TM gives alpha-Sn (+2.4% equibiaxial strain in (001), other strain components zero) an electronic density of states near the Fermi level (within about 0.2 eV) of 0.059 states/eV per atom, a strain energy E<sub>s</sub> of 8.249 meV atom⁻¹ and a half-trace of the in-plane stress tensor (compression negative) of 1.564 GPa.
HISS gives ruthenium silicide (Ru<sub>2</sub>Si) (I4/mmm, no. 139) (at the lattice parameters of Pt<sub>2</sub>Si) an electronic density of states near the Fermi level (within about 0.2 eV) of 0.813 states/eV per atom and a ⟨v<sub>F</sub>⟩ of 5.835 10⁵ m/s.
PBEsol predicts that RuNiAg<sub>2</sub> intermetallic (Fm-3m, no. 225) has an electronic density of states near the Fermi level (within about 0.2 eV) of 0.669 states/eV per atom, a ⟨v<sub>F</sub>⟩ of 2.942 10⁵ m/s, an electron spin polarization in an energy window around E<sub>F</sub> of -46.03 %, a single-crystal elastic constant C11 of 160.8 GPa, a single-crystal elastic constant C12 of 173.6 GPa and a single-crystal elastic constant C44 of 111.4 GPa.
HSE06 predicts that LaZn<sub>2</sub>Al<sub>2</sub> intermetallic (P4/mmm, no. 123) (at the lattice parameters of SrZn<sub>2</sub>Al<sub>2</sub>) has an electronic density of states near the Fermi level (within about 0.2 eV) of 0.211 states/eV per atom.
BEEF-vdW gives Zr2Ge (I4/mcm) an electronic density of states near the Fermi level (within about 0.2 eV) of 0.506 states/eV per atom, a Hill-averaged shear modulus G<sub>H</sub> of 85.19 GPa, an isotropic Young's modulus in the Voigt–Reuss–Hill (VRH) scheme of 207.0 GPa, a single-crystal elastic constant C11 of 219.3 GPa, a single-crystal elastic constant C12 of 69.93 GPa and a single-crystal elastic constant C13 of 71.22 GPa.
HSE06 predicts that NiCuZnAl (P4mm) has an electronic density of states near the Fermi level (within about 0.2 eV) of 0.255 states/eV per atom and a ⟨v<sub>F</sub>⟩ of 10.66 10⁵ m/s.
HSE06 predicts that hafnium titanium silicide (HfTiSi) (P4/nmm, no. 129) has an electronic density of states near the Fermi level (within about 0.2 eV) of 0.655 states/eV per atom.
HSE06 gives W<sub>2</sub>Ru<sub>3</sub>Ag<sub>3</sub> intermetallic (Amm2, no. 38) (at the lattice parameters of W<sub>2</sub>Ru<sub>3</sub>Ir<sub>3</sub>) an electronic density of states near the Fermi level (within about 0.2 eV) of 0.402 states/eV per atom.
PBEsol predicts that TiCo<sub>4</sub>Cu<sub>3</sub> intermetallic (I4/mmm, no. 139) (at the lattice parameters of TiCo<sub>4</sub>Al<sub>3</sub>) has an electronic density of states near the Fermi level (within about 0.2 eV) of 1.067 states/eV per atom, an electron spin polarization in an energy window around E<sub>F</sub> of -73.58 % and a largest local magnetic moment (spin contribution) of 0.914 μ_B.
PBEsol gives vanadium oxide (VO<sub>2</sub>) (P6<sub>3</sub>mc, no. 186) an electronic density of states near the Fermi level (within about 0.2 eV) of 0.640 states/eV per atom, an electron spin polarization in an energy window around E<sub>F</sub> of 99.99 % and a largest local magnetic moment (spin contribution) of 1.130 μ_B.
HSE06 predicts that CoAl<sub>4</sub> intermetallic (I4/mmm, no. 139) ([110]–[001] shear strain: +2.25%) has an electronic density of states near the Fermi level (within about 0.2 eV) of 0.314 states/eV per atom.
optB88-vdW predicts that ruthenium boride (RuB) (P-6m2, no. 187) has an electronic density of states near the Fermi level (within about 0.2 eV) of 0.295 states/eV per atom and a ⟨v<sub>F</sub>⟩ of 6.350 10⁵ m/s.